DFT results

## PbS in Cmcm, O_i defect
the study of a defect (r2SCAN+rVV10, against HSE06's band edges) results
defect's formation energy in mid-gap, under the growth that favours it: 1.38 eV
interstitial's formation energy in mid-gap, from its element: -0.76 eV

## Cd3BeSe4 in P-43m, Si on Se's site
the study of a defect (r2SCAN+rVV10, against HSE06's band edges, with one trapped carrier's self-interaction removed) results
defect's formation energy in mid-gap, under the growth that favours it: 2.57 eV

## K2Mo6O24SrTh2 in P-1, Ta_Mo defect
the study of a defect (r2SCAN, against HSE06's band edges) results
defect's formation energy in mid-gap, under the growth that favours it: 1.50 eV

## 4H-CSi, Te_Si defect
the study of a defect (r2SCAN, against HSE06's band edges) results
defect's formation energy in mid-gap, under the growth that favours it: 5.36 eV
defect's formation energy in mid-gap on its cheapest site, under the growth that favours it: 5.36 eV